First-principles data

Ag [No. 12] by PBE → average distance from Ag to its 12 nearest neighbors 2.932 Å